compound, system, method, remark, Gibbs energy change ΔG for forming the prereaction complex from the separated reactants at 25 °C [kJ/mol], ΔG(separated reactants → product complex) at 25 °C [kJ/mol]
"aqueous oxidation of the Si-H bond of Si-H at a corner of a ten-atom cage cut from silicon and capped with H, as on a (111) face (a cluster model of silicon) by H2SO5", "3 further explicit waters, etchant at 1 mol/L, its parts already together, one-step oxidation", ωB97M-V/SMD//B3LYP-D4, this method missed its lab check, 25.9, -396.0